Calculated properties

According to DFT-r2SCAN, LaCu2Zn9 [I41/amd] has a field gradient Vzz (La) of -1.04 ×10²¹ V/m², a field gradient's asymmetry (La) of 0.00, a quadrupole coupling size (La) of 5.19 MHz, a highest NQR line (La) of 1.11 MHz, a field gradient Vzz (Cu) of 1.85 ×10²¹ V/m² and a field gradient's asymmetry (Cu) of 0.46. At the DFT-r2SCAN level, Ca2PdGe [Amm2] shows a reflectance (450 nm) of 41 %, a reflectance (550 nm) of 48 %, a reflectance (633 nm) of 55 % and a reflectance (650 nm) of 54 %. According to DFT-r2SCAN, PdPtCu3 [C2/m] has a resistivity times mean free path along worst axis of 11.9 ×10⁻¹⁶ Ω m². At the DFT-r2SCAN level, InPF6 [R-3m] shows a formation energy of -2.63 eV/atom. At the r2SCAN+rVV10 level, Ga2Te2Se [Cc] shows an electron density of states mass of 0.26 m_e, an effective density of conduction states at 300 K of 3.3e+18 per cm³, a distance to the next conduction band of 0.01 eV, a hole mass of 0.78 m_e, a hole density of states mass of 1.6 m_e and an effective density of valence states at 300 K of 5e+19 per cm³. At the DFT-r2SCAN level, Pd15PtSn4 [P4/mmm] shows a unscreened plasma energy of free electrons of 2.22 eV, a least unscreened plasma energy over polarisations of 1.77 eV, a plasmonic quality −ε1/ε2 at 633 nm of 0.25, a sunlight absorbed by an opaque piece of 35 %, a daylight through a 10 nm film of 18 % and a width of hyperbolic range of 0.00 eV. According to DFT-r2SCAN, TiRuIr2 [P4/mmm] has an electrons per atom (filled shells, Ti 3d) of 2.8, a band centre from the Fermi level (filled shells, Ti 3d) of -2.42 eV, an electrons per atom (filled shells, Ru 4d) of 7.3, a band centre from the Fermi level (filled shells, Ru 4d) of -2.66 eV, an electrons per atom (filled shells, Ir 5d) of 7.9 and a band centre from the Fermi level (filled shells, Ir 5d) of -3.30 eV. According to r2SCAN+rVV10 shifted to the HSE06 gap, Cs2P2S6 [Immm] has an onset of direct absorption at 1 per μm of 3.14 eV, a calculated onset above band gap of 0.23 eV, an onset of direct absorption at 10 per μm of 3.64 eV, a direct absorption at 589 nm of 0.00 per μm and an efficiency of an ideal solar cell 0.5 μm thick by direct absorption of 3.3 %.